DFT results

1. 4H-carborundum, iron dopant on a silicon site (Fe<sub>Si</sub>), 4H polytype, hexagonal (h) Si site, charge +1, 1 unpaired electron, no free-carrier scattering, averaged over directions: HSE06 (partly with r2SCAN force constants) + T-matrix and Boltzmann transport (remark: the same calculation in r2SCAN missed its lab check on dopants that give free carriers; the defect's scattering is probably a little low; leaves out scattering by the defect's spin or reorientation; from a small supercell, whose images affect the defect strongly) number density of defects degrading the 300 K lattice thermal conductivity by 10% 4.9e+18 cm^-3, number density of defects degrading the 300 K lattice thermal conductivity by 50% 9.4e+19 cm^-3